{"compound": "interstitial Pb in a-SiN:H with 20 at.% H", "system": "charge q = 0, average of all cells", "method": "r2SCAN meta-GGA", "remark": "the glass is a bond-switching model; the guest binds to a flaw of the glass in some cells", "Bader charge of Pb in the initial state of the migration [e]": 1.19, "M_tot at the migration IS [Bohr magnetons]": 0.0, "dNN(Pb) in the initial state of migration [Å]": 2.21, "deformation energy of the glass, initial site of the hop [eV]": 5.23}
{"compound": "one Pb atom on suspended single-layer 1H-MoS2 with one O substituting for S on the upper side", "system": "in its adsorbed configuration, reached from the upper face", "method": "r2SCAN+rVV10", "Bader partial charge of lead [e]": 0.57, "site-projected moment of Pb (Hirshfeld scheme) [Bohr magnetons]": 1.08, "net spin moment [Bohr magnetons]": 2, "shortest Pb-O distance [Å]": 2.34}